Simulation summary

Task: estimate the HSEsol result for Cr2B [Fddd] (+2.4% biaxial strain in the (001) plane).
Answer: near-Fermi-level density of states (DOS, window half-width ≈ 0.4 eV) 0.499 states/eV per atom

Q: What does revTPSS give for Cs2PtBi2 intermetallic [Cmcm, no. 63]?
A: The ΔE_f is -0.34 eV per atom.

Task: estimate the TASK result for CaFeTeO6 [P312] (spins parallel).
Answer: net magnetization 0.44 μB per atom

Q: What does PBEsol give for silver cadmium aluminum selenide (AgCd2AlSe4) [I-42m, no. 121]?
A: The softest optical mode frequency at q = 0 (negative if unstable) is 33.16 cm^-1.

Measurements on Mn4Si7 (P-4c2) find a band gap of 0.6 eV (from intrinsic conduction above 500 C, compositions MnSi1.73 to MnSi1.75).
Q: What does HISS give for higher manganese silicide Mn4Si7?
A: The theoretical bandgap energy is 1.53 eV.

Task: estimate the LDA result for BaTiAs2O8 [P-3, no. 147] (remark: doubtful: it includes the strain energy of another functional's geometry).
Answer: ΔE_f -2.30 eV per atom

Task: estimate the PBEsol+DMFT result for barium ruthenium iron oxide (Ba2RuFeO6) [Fm-3m, no. 225] (+1.5% uniaxial strain parallel to [111]).
Answer: largest long-lived d-shell local moment in the paramagnetic state 4.636 μB and largest instantaneous d-electron local moment 4.672 μB

Task: estimate the HSE06 result for Pt4Ni3PdAu4Al4 [I4mm, no. 107].
Answer: atomic volume 14.3 Å³ per atom

Q: What does LDA give for TiTa2C [Cmmm]?
A: The near-Fermi-level density of states (DOS, window half-width ≈ 0.2 eV) is 0.551 states/eV per atom and the mean magnitude of the group velocity on the Fermi surface is 3.140 10⁵ m/s.

Task: estimate the PET-OMat-S (machine-learned potential) result for nickel silver antimonide (Ni2AgSb) [P4/mmm, no. 123].
Answer: ΔE_f 0.05 eV per atom

Task: estimate the PBEsol result for Rb2GeClBr3 [Immm, no. 71].
Answer: harmonic mean of the directional hole effective masses 0.148 m₀, Voigt–Reuss–Hill shear modulus 8.54 GPa, modulus of elasticity (Hill average) 22.34 GPa, median energy of optical transitions 5.027 eV and ν (Hill average) 0.307

Task: estimate the EAM (force field) result for CoAu2Al2 intermetallic [I4/mmm, no. 139] (remark: without LO-TO splitting).
Answer: highest-frequency Γ mode without LO–TO splitting 246 cm^-1

Q: What does PBEsol give for MgRhCuZn [Pmmm]?
A: The ΔE_f is -0.32 eV per atom.

Q: What does r2SCAN give for ThRhP [F-43m]?
A: The average electron effective mass is 0.33 m₀.

Task: estimate the PBEsol result for KLaTi2O6 [Amm2].
Answer: theoretical bandgap energy 1.82 eV

Task: estimate the MACE-MPA-0 (machine-learned potential) result for BaBi2 [C2/m] (remark: without LO-TO splitting).
Answer: highest-frequency Γ mode without LO–TO splitting 93 cm^-1